Calculations on an ordered monolayer of the amine C4H11N (R-NH2 → RNH2*, R = butyl) on anatase-type TiO<sub>2</sub> with a clean exposed (101) plane (2.58 molecules per nm², 1 per cell) with rev-vdW-DF2 (remark: this kind of calculation missed its lab check; such changes were mostly too negative) yield a coating-induced work function change Δφ from the vacuum level shift under flat-band conditions of -1.87 eV.

Calculations on an ordered monolayer of the sulfonic acid C6H6O3S (R-SO3H → RSO3* + ½ H2, R = phenyl) on bare Cu(111) (4.55 molecules per nm², 2 per cell) with rev-vdW-DF2 (remark: this kind of calculation missed its lab check; such changes were mostly too negative) yield a work function change upon coating of -2.24 eV.

Calculations on an ordered monolayer of the amine C10H6F17N (R-NH2 → RNH2*, R = 1H,1H,2H,2H-perfluorodecyl) on bare (0001) surface of α-Al<sub>2</sub>O<sub>3</sub> (3.41 molecules per nm², 2 per cell) with r²SCAN+rVV10 on rev-vdW-DF2 geometries (remark: this kind of calculation missed its lab check; such changes were mostly too negative) yield a coating-induced work function change Δφ from the vacuum level shift under flat-band conditions of -1.06 eV.

With r²SCAN+rVV10 on rev-vdW-DF2 geometries, we obtain for an ordered monolayer of the thiol C11H24OS (R-SH → RS* + ½ H2, R = 11-hydroxyundecyl) on clean Mo(110) (4.09 molecules per nm², 2 per cell) (remark: this kind of calculation missed its lab check; such changes were mostly too negative) a work function change upon coating of -3.17 eV.